Computed values

Compound & Symmetry & Case & Theory & Remark & Result \\
\hline
BiTe3Tm & R3m & neutral Te-site vacancy (V_Te) & r2SCAN+D4 & 4f moments left out & ΔM_tot per vacancy 0.00 μB \\
BaCu6P2 & P4/mmm & - & r2SCAN, harmonic & - & r2SCAN frequency of the lowest optical mode at Γ (negative values denote imaginary frequencies) 39 cm⁻¹; largest vibrational wavenumber at the Brillouin-zone centre (r2SCAN, LO shift omitted) 324 cm⁻¹; ω_min at cell-doubling q-points (r2SCAN, negative if imaginary) 22 cm⁻¹; softest unstable phonon frequency calculated with the r2SCAN functional (negative, or 0 if there is none) 0 cm⁻¹; ω_max (r2SCAN) 331 cm⁻¹; average phonon frequency (r2SCAN) 166 cm⁻¹ \\